| Crystal | System | Functional | Remark | Al 2p3/2 XPS peak position on a binding-energy scale zeroed at the adsorbate-free surface's vacuum level and calibrated with one measured line [eV] |
|---|---|---|---|---|
| Al$_{2}$O$_{3}$(0001) (α phase, clean surface) | surface Al atom (bonded to 3 O, and to C of the adsorbate; 0.4 Å above the adsorbate-free surface's top heavy atom) beside intact adsorbed GaEt3, surface coverage 0.73 nm⁻² | r2SCAN ΔSCF on r2SCAN+rVV10 geometries | its lab check passed, but had no case like this; its calibration, in a metal, may not carry over; at best metastable, as a reacted form is lower | 78.37 |